Simulation summary

## amorphous SiO2 surface model (OH coverage = 4.1 nm⁻²), band of the Si-O stretch of OH bonded to Ru and Si (one mode per cell) at the reacting site before the step O-H* + O-Ru(EtCp)* → (O)2Ru* + EtCpH (earlier: Ru(EtCp)(dmpd) binds at O-H and loses dmpd as Hdmpd; dmpd = 2,4-dimethylpentadienyl), lateral cell size 1.5 nm²
DFT-PBEsol results
remark: not checked against measurements; one small patch, and a learned potential made the glass; rough, from few k-points
infrared intensity (per cell, summed over both in-plane directions): 250 km/mol